DFT results

## Al6Ag2CoRu (P3m1, trigonal), -2.4% biaxial strain in the (10-10) plane
DFT-PBEsol results
density of states N(E) averaged over approximately EF ± 0.2 eV: 0.351 states/eV per atom
elastic strain energy: 14.40 meV per atom
average in-plane stress (tensile positive): -6.232 GPa

## 1T-PtSe2 (P-3m1), +1.8% shear strain between [1-100] and [11-20]
vdW-DF2 results
density of states N(E) averaged over approximately EF ± 0.2 eV: 0.086 states/eV per atom
elastic strain energy: 1.034 meV per atom
shearing stress (τ): 0.703 GPa

## ZnCdNi2Se4 (I-42m, tetragonal)
DFT-PBEsol results
density of states N(E) averaged over approximately EF ± 0.2 eV: 0.695 states/eV per atom

## SnNi2Co (P4/mmm, tetragonal), on the lattice of RhNi2Sn
DFT-r2SCAN results
density of states N(E) averaged over approximately EF ± 0.2 eV: 0.590 states/eV per atom
average Fermi velocity: 3.432 10⁵ m/s
electron spin polarization in an energy window around EF: -15.82 %
maximum local spin moment: 1.783 μB

## B2 RuTi (Pm-3m, cubic), -1.5% uniaxial strain along [111]
v2-sregTM results
density of states N(E) averaged over approximately EF ± 0.2 eV: 0.244 states/eV per atom
average Fermi velocity: 7.198 10⁵ m/s

## NiAs-type niobium monosulfide, -1.5% uniaxial strain along [1-100]
HSE12 results
density of states N(E) averaged over approximately EF ± 0.2 eV: 0.482 states/eV per atom
average Fermi velocity: 7.458 10⁵ m/s
elastic strain energy: 2.166 meV per atom
uniaxial stress (tension positive): -3.063 GPa

## Co6PdNi (Pmm2)
MGGAC results
density of states N(E) averaged over approximately EF ± 0.2 eV: 0.724 states/eV per atom
electron spin polarization in an energy window around EF: -63.80 %
maximum local spin moment: 1.959 μB

## Nb2Co (P-3m1)
DFT-PBEsol results
density of states N(E) averaged over approximately EF ± 0.2 eV: 0.898 states/eV per atom
electron spin polarization in an energy window around EF: 30.04 %
maximum local spin moment: 0.962 μB
magnetocrystalline anisotropy per atom (positive favours an easy axis over an easy plane): 0.021 meV per atom
MAE density (easy axis if positive): 0.228 MJ/m³
mL (most magnetic element): 0.051 μB

## TcHgF6 (C2/m, monoclinic), +3.38% shear strain between [001] and [010]
MGGAC results
remark: doubtful: the average over energy may be far from the value at the Fermi level itself, and can even change the other way
density of states N(E) averaged over approximately EF ± 0.2 eV: 0.983 states/eV per atom

## MnGdSi (P4/nmm, tetragonal)
DFT-r2SCAN results
density of states N(E) averaged over approximately EF ± 0.2 eV: 0.602 states/eV per atom
electron spin polarization in an energy window around EF: -28.68 %
maximum local spin moment: 6.930 μB

## W5Ti2 (Fmmm, orthorhombic), -2.25% biaxial strain in the (001) plane, other dimensions held
DFT-r2SCAN results
density of states N(E) averaged over approximately EF ± 0.2 eV: 0.821 states/eV per atom
elastic strain energy: 32.77 meV per atom
average in-plane stress (tensile positive): -14.82 GPa

## Pt5Ru (Cmmm)
BEEF-vdW results
density of states N(E) averaged over approximately EF ± 0.2 eV: 1.706 states/eV per atom

## Au6PdCoMn (Cm, monoclinic)
DFT (LDA) results
density of states N(E) averaged over approximately EF ± 0.2 eV: 0.919 states/eV per atom
electron spin polarization in an energy window around EF: -66.65 %
maximum local spin moment: 3.946 μB

## PtCo6Rh (P4/mmm, tetragonal)
r2SCAN-L results
density of states N(E) averaged over approximately EF ± 0.2 eV: 1.119 states/eV per atom
electron spin polarization in an energy window around EF: -66.27 %
maximum local spin moment: 1.842 μB

## BiGaS4 (Cmmm, orthorhombic)
WC results
density of states N(E) averaged over approximately EF ± 0.2 eV: 0.723 states/eV per atom

## AlFe6Ge (P-6m2, hexagonal), no spin
WC results
density of states N(E) averaged over approximately EF ± 0.2 eV: 2.403 states/eV per atom

## In2PdF5 (P4/mmm, tetragonal), -1% biaxial strain in the (001) plane
LAK results
density of states N(E) averaged over approximately EF ± 0.2 eV: 0.074 states/eV per atom

## simple cubic antimony
PBEsol+D3(BJ) results
density of states N(E) averaged over approximately EF ± 0.2 eV: 0.472 states/eV per atom
average Fermi velocity: 16.05 10⁵ m/s

## TlZn7Ba2 (P-4m2, tetragonal)
optPBE-vdW results
density of states N(E) averaged over approximately EF ± 0.2 eV: 0.702 states/eV per atom

## In3CuAg2 (P3m1, trigonal)
DFT-r2SCAN results
density of states N(E) averaged over approximately EF ± 0.2 eV: 0.315 states/eV per atom

## TiCo7 (Fm-3m), -2.25% biaxial strain in the (001) plane
DFT-r2SCAN results
remark: doubtful
density of states N(E) averaged over approximately EF ± 0.2 eV: 0.689 states/eV per atom
electron spin polarization in an energy window around EF: -75.93 %
maximum local spin moment: 2.079 μB

## TaHfBa2O6 (P4/mmm, tetragonal)
LAK results
density of states N(E) averaged over approximately EF ± 0.2 eV: 0.252 states/eV per atom

## Zr2CrAg (P4/mmm), +1% biaxial strain in the (001) plane
DFT-PBEsol results
density of states N(E) averaged over approximately EF ± 0.2 eV: 1.048 states/eV per atom
average Fermi velocity: 3.001 10⁵ m/s
elastic strain energy: 1.436 meV per atom
average in-plane stress (tensile positive): 1.007 GPa

## La4Ir3Zn (Pmm2), +4.5% uniaxial strain along [100], other dimensions held
vdW-DF-cx results
density of states N(E) averaged over approximately EF ± 0.2 eV: 0.685 states/eV per atom

## Pt2SnS2Se4 (P3m1, trigonal)
rev-vdW-DF2 results
density of states N(E) averaged over approximately EF ± 0.2 eV: 0.148 states/eV per atom

## TaHf3P4 (P3m1, trigonal)
DFT-r2SCAN results
density of states N(E) averaged over approximately EF ± 0.2 eV: 0.305 states/eV per atom

## CuRu2Co (P4/mmm, tetragonal)
BLYP+SOC results
density of states N(E) averaged over approximately EF ± 0.2 eV: 1.231 states/eV per atom
maximum local spin moment: 0.584 μB
largest orbital moment magnitude on any atom: 0.023 μB

## WFe2Ni (P4/mmm), -0.8% biaxial strain in the (001) plane
DFT (LDA) results
density of states N(E) averaged over approximately EF ± 0.2 eV: 0.918 states/eV per atom
average Fermi velocity: 2.680 10⁵ m/s
maximum local spin moment: 0.000 μB

## Pt3SSe3Te2 (Cm)
vdW-DF-C09 results
density of states N(E) averaged over approximately EF ± 0.2 eV: 0.246 states/eV per atom

## Co4RuZr (F-43m, cubic), +2% biaxial strain in the (001) plane, other dimensions held
DFT-r2SCAN results
density of states N(E) averaged over approximately EF ± 0.2 eV: 0.997 states/eV per atom
electron spin polarization in an energy window around EF: -51.80 %
maximum local spin moment: 1.794 μB

## Al4CoSc2Ge2 (I4/mmm, tetragonal), -2.4% biaxial strain in the (100) plane
DFT-PBEsol results
density of states N(E) averaged over approximately EF ± 0.2 eV: 0.273 states/eV per atom
elastic strain energy: 14.97 meV per atom
average in-plane stress (tensile positive): -6.352 GPa

## Cr3Ga (Pm-3n)
DFT-PBEsol results
density of states N(E) averaged over approximately EF ± 0.2 eV: 0.672 states/eV per atom